DFT (r2SCAN) run on Na₄MgGe₂Se₆ (#5) finished: zz component of the Mg electric-field-gradient tensor in its principal axis system = 0.20 ×10²¹ V/m², Mg-site field-gradient asymmetry parameter = 0.93, Mg NQCC (absolute value) = 0.983 MHz, highest pure quadrupole resonance frequency of magnesium = 0.263 MHz, zz component of the Ge electric-field-gradient tensor in its principal axis system = -5.68 ×10²¹ V/m², Ge-site field-gradient asymmetry parameter = 0.05